DFT results

crystal; symmetry; case; method; volume per atom [Å³/atom]
NbTa5C6; C2/m; -0.8% strain applied along the [100] axis; r²SCAN; 11.1
GaAsP2Se6; P21; biaxial ε∥ = +2%, (100) plane; PBEsol; 24.5